a (0 1 0)-oriented FeSb2 surface (Pnnm, no. 58) (12.9-Å-thick slab) was studied in PBEsol (remark: doubtful), where its work function φ equals 4.69 eV.

Within HSEsol, the (110) surface of MgY5Sc4 (P4/mmm) (9.7 Å film) is found to have a work function φ of 2.83 eV.

Within PBEsol, a (1 1 0)-oriented CCo2 surface (Pnnm, no. 58) (12.2-Å-thick slab) is found to have a work function φ of 4.43 eV.

Within r2SCAN+rVV10, the (001) surface of HfB12 (Fm-3m) (11.0 Å film) is found to have a work function φ of 5.35 eV.

a (1 1 0)-oriented AgY5 surface (P4/mmm, no. 123) (5.0-Å-thick slab) was studied in r2SCAN, where its work function φ equals 2.75 eV.

Within HSE06, a (0 0 1)-oriented CaCoGa4 surface (Pmma, no. 51) (20.3-Å-thick slab) is found to have a work function φ of 3.16 eV.

a (1 0 0)-oriented PdTi5 surface (Cmmm, no. 65) (8.7-Å-thick slab) was studied in HSE06, where its work function φ equals 4.27 eV.

a (1 0 0)-oriented Ag3Au4Sn2 surface (C2/m, no. 12) (8.7-Å-thick slab) was studied in PBEsol (remark: doubtful: the cells may differ in a second way, such as a distortion that only some of them made, so their differences needn't come from the stated change), where its work function φ equals 4.30 eV.

a (0 0 1)-oriented Ge2NiPd2V surface (P-4m2, no. 115) (6.6-Å-thick slab) was studied in r2SCAN, where its work function φ equals 4.66 eV.

Within r2SCAN, a slab model of the (010) surface of Hf2SiZn (thickness t ≈ 9 Å (ordered-cell indices), Ga substitution at the outermost Zn sites) is found to have a work function φ of 4.05 eV.

a (1 1 0)-oriented AgPdSc2 surface (Fm-3m, no. 225) (4.7-Å-thick slab) was studied in r2SCAN, where its work function φ equals 3.47 eV.

Within vdW-DF, a (1 1 0)-oriented IrPdSi2 surface (Pmc21, no. 26) (9.0-Å-thick slab) is found to have a work function φ of 4.52 eV.

Within LDA, a slab model of the (110) surface of RuTaZr (approximately 11 Å thick, with Fe on the outermost Ru sites) is found to have a work function φ of 3.59 eV.

Within r2SCAN+D3(BJ)-ATM, a (1 0 0)-oriented Hf2NTi surface (Immm, no. 71) (11.3-Å-thick slab) is found to have a work function φ of 2.86 eV.

a (0 0 1)-oriented Cu2Pd surface (I4/mmm, no. 139) (8.9-Å-thick slab) was studied in HSE06, where its work function φ equals 4.30 eV.

Within LDA, a (0 1 0)-oriented AsSc3Te surface (P21/m, no. 11) (5.9-Å-thick slab) is found to have a work function φ of 3.23 eV.

a (1 1 0)-oriented AuInZr surface (F-43m, no. 216) (20.4-Å-thick slab) was studied in r2SCAN+SOC, where its work function φ equals 4.13 eV.

a (1 0 0)-oriented Cu2HgS4Si surface (I-42m, no. 121) (10.8-Å-thick slab) was studied in r2SCAN, where its work function φ equals 6.29 eV.

Within MS-PBEl, a two-dimensional crystal of Mo2ReS5Te (Cm, no. 8) (N = 2 layers) (remark: doubtful) is found to have a work function φ of 4.51 eV.

Within PBEsol, a (1 0 0)-oriented Ag2Au3In2 surface (C2/m, no. 12) (11.8-Å-thick slab) is found to have a work function φ of 4.38 eV.

A (101) film of MgSc4Ag (about 13 Å thick) was studied in r2SCAN, where its work function φ equals 3.16 eV.

a (1 1 0)-oriented CuGaGe surface (F-43m, no. 216) (10.2-Å-thick slab) was studied in HSE06, where its work function φ equals 4.50 eV.

a (1 1 1)-oriented ordered W0.5Mo0.5 surface (Fd-3m, no. 227) (3.6-Å-thick slab) was studied in PBEsol, where its work function φ equals 4.27 eV.

Within HSE06, a (1 0 0)-oriented PS2Sc4Si surface (I-4m2, no. 119) (7.9-Å-thick slab) is found to have a work function φ of 3.45 eV.